Computed values

An O atom (bonded to S, and to Si of the surface) of intact adsorbed SOCl2 on clean NiSi(010) (Pnma setting, b the shortest axis) (adsorption density 0.89 nm⁻²) was studied in PBEsol ΔSCF on r²SCAN+rVV10 geometries (remark: not checked against measurements; the thin slab distorts; the surface is metastable, as it has a lower form; at best metastable, as a reacted form is lower), where its core-level O 1s binding-energy shift (relative to O bonded to S in gaseous SOCl2, after adding the adsorbate-free surface's work function) equals -2.23 eV.
Within DFT-HSE06, oxygen vacancy with incorporated hydrogen near the interface between amorphous Al2O3 and the amorphous SiO2 beneath it (in the amorphous Al2O3, 1.2 Å away from interface 1) (remark: one site in one model; not checked against measurements) is found to have a binding energy (positive if bound) relative to interstitial H 2.1 Å into the amorphous Al2O3 (Fermi level at the CBM of amorphous Al2O3) of 0.70 eV.